compound	system	theory	spin density integrated over the atom's Voronoi cell [electrons]
4H-SiC	missing C atom (v_C), 4H polytype, charge -1, spin 1/2, on the quasi-cubic site of C, about Cs symmetry, nucleus: Si with 3 C at 1.95 to 2.07 Å and 1 Si at 2.55 Å, 2.77 Å from the atom with the most spin	r²SCAN on HSE06 geometries	0.107